First-principles data

Within PBEsol, TiAl3 in Pmm2 is found to have a density of states within about 0.2 eV of the Fermi level of 0.664 states/eV per atom, a mean Fermi velocity of 4.475 10⁵ m/s and an energy relative to the C2/m structure of -90.08 meV/atom.

romarchite (SnO) (under biaxial strain of +2.4% in the (001) plane) was studied in PBE+D3(BJ), where its lattice constant a equals 3.930 Å, its lattice constant c equals 4.664 Å, its density equals 6.212 g/cm³, its mean distance to the nearest neighbour equals 2.266 Å, its shortest distance from Sn to its first shell of neighbours equals 2.266 Å and its longest distance from Sn to its first shell of neighbours equals 2.266 Å. Measurements on unstrained SnO (romarchite, P4/nmm) find a = 3.79, c = 4.83 Å. Measurements on unstrained SnO (tP4, P4/nmm) find a density of 6.45 g/cm³.

Hg8WSSe6 in P3m1 was studied in PET-OMAD-S (machine-learned potential) (remark: doubtful: it includes the strain energy of another functional's geometry), where its energy of formation equals 0.21 eV/atom.

Co3O4 in Fd-3m (under biaxial strain of +2.4% in the (111) plane) was studied in PW91, where its largest spin moment on one atom equals 2.275 μB. Experiment gives Co3O4 (spinel, Fd-3m) an ordered moment of 3.26 μB (for Co, 4.2 K, Co2+ on tetrahedral A sites).

WReO6 in P4/mmm (ε_[001] = +2%, uniaxial) was studied in AM05, where its volume equals 13.8 Å³/atom.

GeGa4Te7 in P-3m1 (ε_[1-100] = -1%, uniaxial) was studied in rev-vdW-DF2, where its lattice constant a equals 4.092 Å, its lattice constant c equals 21.91 Å, its density equals 6.466 g/cm³, its mean distance to the nearest neighbour equals 2.811 Å, its shortest distance from Ga to its first shell of neighbours equals 2.747 Å and its longest distance from Ga to its first shell of neighbours equals 3.076 Å.

Within PBE, ordered Mg0.5Zn0.5F2 in I41/amd is found to have a calculated band gap of 4.35 eV.

Within PBE, ordered HfSn0.5Si0.25Ge0.25O4 in Pmmm (under uniaxial strain of +1% in the [010] direction, other dimensions fixed) is found to have a hole mass (harmonic mean over directions) of 1.759 m_e, an energy relative to the unstrained cell of 1.267 meV/atom and a uniaxial stress, positive in tension of 3.670 GPa.

Pb3Ti2SnO9 in Pm was studied in PBE, where its lattice constant a equals 6.247 Å, its lattice constant b equals 3.863 Å, its lattice constant c equals 9.144 Å, its density equals 7.419 g/cm³, its mean distance to the nearest neighbour equals 2.026 Å and its β of the conventional cell equals 96.22 °.

Within Stillinger-Weber (force field), CdZn5Te6 in P3m1 is found to have a shear modulus (Hill average) of 20.34 GPa, a Young's modulus (Hill average) of 53.77 GPa, an elastic constant C11 of 81.97 GPa, an elastic constant C12 of 38.13 GPa, an elastic constant C13 of 33.74 GPa and an elastic constant C33 of 78.04 GPa.

Within HSEsol, wurtzite AlN (under biaxial strain of -0.8% in the (10-10) plane) is found to have a calculated band gap of 5.39 eV. Measurements on unstrained AlN (2H, P63mc) find a band gap of 6.2 eV (direct).

Within LDA, α-cristobalite GeO2 (under biaxial strain of -1.6% in the (001) plane) is found to have an energy relative to the unstrained cell of 0.642 meV/atom and a mean in-plane stress, positive in tension of -0.451 GPa.

Within PBE, HfNb2C3 in C2/m (C2/m atomic arrangement with 39% mixed pairs) is found to have a density of states within about 0.4 eV of the Fermi level of 0.310 states/eV per atom and an energy relative to the C2/m order with 44% unlike pairs of 4.404 meV/atom.

Ba2TiRuO6 in Fm-3m was studied in HSE06, where its largest spin moment on one atom equals 1.191 μB.

CdV2O6 in C2/m was studied in SCAN, where its calculated band gap equals 2.75 eV.

ordered GaP0.25As0.75 in Pc (under biaxial strain of +2% in the (010) plane) was studied in PET-OMat-S (machine-learned potential), where its energy relative to the unstrained cell equals 7.972 meV/atom and its mean in-plane stress, positive in tension equals 2.663 GPa.